Simulation summary

* α-cristobalite SiO2(101) with 4.9 single silanols per nm², loss peak (mostly the O-H stretch of OH bonded to Ru and Si) in the infrared difference spectrum (after less before, reacting groups only, field normal to the surface, 20 cm-1 line width) of the step O-Ru(C5H5)* + H2O → O-Ru(OH)* + CpH (earlier: RuCp2 binds at O-H and loses Cp as CpH), 1.6 nm² cell: r2SCAN+rVV10 (remark: not checked against measurements; the product may have lower forms) lost infrared intensity, normalised to one cell and quoted for a single line of matching height 6.2 km/mol
* Cu replacing Ni at the coincidence-site interface joining the (110) face of NiAl to the N-terminated (000-1) face of wurtzite AlN, interfacial solute density of one atom per 0.93 nm², 8:11 surface cells in coincidence at 12.4°, AlN side strained by 3.7% and -2.7%: PBEsol (remark: the same calculation in r2SCAN missed its lab check; an idealized interface, with no sites tried inside the AlN; the conductor would break within itself first) effect of solute on work of separation, per solute atom, Rice-Wang (positive = cohesion-enhancing, negative = embrittling), NiAl-side fracture surface carrying the solute -0.10 eV
* ordered Hf0.5Zr0.5O2 (Pc), Y substituting for Hf next to Al substituting for Zr (Y_Hf–Al_Zr), ordered alloy, lowest-energy configuration for each charge state: HSE06 (remark: not checked against measurements) relaxation volume in charge state 0 6.5 Å3, biaxial strain coefficient of the formation energy, (001) plane, tensile strain positive, charge state q = 0 -85 meV/%, strain derivative of the defect formation energy under uniaxial tension along [100], charge state 0 6 meV/%
* a-InGaZnO (In:Ga:Zn = 2:1:3), O atom (bonded to 2 In, 1 Ga and 1 Zn; 3.12 Å from the defect) at interstitial H (charge -1; as a hydroxyl; nearest metals Zn at 2.3 Å, Zn at 2.4 Å, Zn at 2.5 Å, Zn at 2.6 Å and In at 2.8 Å): r2SCAN (remark: such values missed their lab check; a learned potential made the glass; metals trap two of the electrons, and in HSE06 such forms are almost never as stable as charge +1; includes a lasting rearrangement of the glass) ¹⁷O NMR quadrupolar coupling parameter C_Q 2.60 MHz, EFG asymmetry parameter η 0.23
* TiSi2 (Cmcm), B trapped at a vacancy of Ti, B next to 3 Si and 3 Ti, host Si displaced off the lattice sites, including the vacancy's formation, B taken from α-rhombohedral B, removed Ti referred to the pure element: r2SCAN (remark: not checked against measurements) solution energy E_sol excluding zero-point energy 4.47 eV
* wurtzite Al0.67Sc0.33N with Hf on 2.08% of the cation sites and C on 2.08% of the anion sites, stress-free, one quasi-random Al31Sc16HfCN47 cell, lowest unconstrained path found for polarization reversal in 48 formula units: r2SCAN+rVV10 saddle-point volume per cation site 23.24 Å3, c/a ratio at the saddle point 1.467, calculated electronic band gap (at the transition state) 2.5 eV
* amorphous ternary oxide containing gallium and zinc in a mole ratio of 2 to 1, Zn atom (bonded to 4 O; 1.69 Å from the defect) at an O vacancy (charge +2; the missing O was bonded to 2 Ga and 1 Zn; nearest metals Zn at 1.7 Å, Ga at 2.2 Å, Ga at 2.6 Å, Ga at 3.1 Å and Zn at 3.1 Å): HSE06 on r2SCAN geometries (remark: such values missed their lab check; a learned potential made the glass; includes a lasting rearrangement of the glass) C_Q(⁶⁷Zn) -14.7 MHz
* amorphous ternary oxide containing gallium and zinc in a mole ratio of 1 to 1, Ga atom (bonded to 5 O; to 4 O without the defect; 2.55 Å from the defect) at interstitial H (charge -1; as a hydroxyl; nearest metals Zn at 2.4 Å, Zn at 2.5 Å, Ga at 2.6 Å, Ga at 2.8 Å and Zn at 3.0 Å): HSE06 on r2SCAN geometries (remark: such values missed their lab check; a learned potential made the glass; metals trap two of the electrons; includes a lasting rearrangement of the glass) nuclear quadrupole coupling constant C_Q of ⁷¹Ga 26.2 MHz